[r²SCAN+D3(BJ)] TlInCl6 in C2: electron band mass = 0.84 m_0
[DFT (PBEsol)] lithium arsenate in P-43n, (001)-plane biaxial strain: +3%: electron band mass = 0.56 m_0
[HSE06+D3] CO2 in Pa-3: electron band mass = 0.71 m_0
[SCAN+rVV10] tetragonal perovskite strontium hafnate, uniaxially strained by -0.75% along [110]: electron band mass = 0.61 m_0
[vdW-DF2] NaAlSiTe4 in I-4: electron band mass = 1.45 m_0
[BEEF-vdW] ThTlAuSe3 in Cmcm: electron band mass = 0.44 m_0
[r2SCAN meta-GGA] Pb2Zn3S5 in R3m, at 3 gigapascals: electron band mass = 0.84 m_0
[r2SCAN meta-GGA] Sc2GaF9 in P-3m1 (remark: doubtful): electron band mass = 4.42 m_0
[r2SCAN meta-GGA] KBaHgSb in P-43m: electron band mass = 0.38 m_0
[TASK] K2AgF3 in P-3m1: electron band mass = 0.97 m_0
[r2SCAN meta-GGA] BaMg3O4 in Cmmm: electron band mass = 0.32 m_0
[HSE06+D3] PN9 in R-3: electron band mass = 1.70 m_0